Computed values

Ge5Si11 (Cm, monoclinic), neutral Si vacancy (site 3 of 11), cell size N_atoms = 32 / SCAN / computed highest occupied to lowest unoccupied eigenvalue gap: 0.000 eV
(11-20)-oriented Nb4AgSnC2 surface (P-6m2, hexagonal), t_film = 4.8 Å / DFT (LDA) (remark: doubtful: it includes the strain energy of another functional's geometry) / specific surface energy: 2.54 J/m²
silicon dioxide (SiO2) (Pnnm, orthorhombic), N substitutional on O (site 1 of 3), dopant: N, 3.12% / DFT (r2SCAN) / computed widest gap in the density of states around EF: 3.699 eV / computed highest occupied to lowest unoccupied eigenvalue gap: 1.726 eV [measured: undoped SiO2 (amorphous, fused silica): band gap 9.0 eV (298 K)]
(1 0 0)-oriented ZrNb2VN4 surface (Imm2, orthorhombic), t_film = 4.5 Å / hybrid DFT (HSE06) / N(E) within ~0.2 eV of EF: 0.503 states/eV per atom
ZrTi2Pt2NiGe3 (Cm, monoclinic) / hybrid DFT (HSE06) / average distance between Ti and its 10 nearest neighbours: 2.780 Å / average distance between Zr and its 10 nearest neighbours: 2.834 Å
H2VSeO5 (P-1, triclinic) / PBEsol+DMFT / largest local d moment surviving at long times in the paramagnet: 1.039 μB / max. instantaneous d moment: 1.603 μB
In2Al (C2/c, monoclinic), Cd substitutional on Al, 1/8 substitution / DFT-PBEsol / substitutional energy: -0.03 eV
Ba2Pt8As (Cm, monoclinic), La substitutional on Ba, 1/6 substitution / r2SCAN+SOC (remark: doubtful: it includes the strain energy of another functional's geometry) / substitutional energy: -1.56 eV
(1 0 0)-oriented In4GaN5 surface (Imm2, orthorhombic), t_film = 6.9 Å / HSEsol (remark: doubtful: it includes the strain energy of another functional's geometry) / specific surface energy: 1.57 J/m²
(1 0 0)-oriented Mg2Rh3In surface (Cmmm, orthorhombic), t_film = 11.0 Å / BEEF-vdW (remark: doubtful: it includes the strain energy of another functional's geometry) / specific surface energy: 1.55 J/m²
Mg2Cd3STe4 (R3m), (11-20) surface, 6.7 Å film / DFT-PBEsol / electron affinity (EA): 3.59 eV
Na2CdSnCl6 (R3, rhombohedral), neutral Cd on the Na site (site 2 of 2), cell size N_atoms = 30 / DFT-PBEsol / net spin magnetisation per cell: 1 μB / largest on-site spin moment: 0.351 μB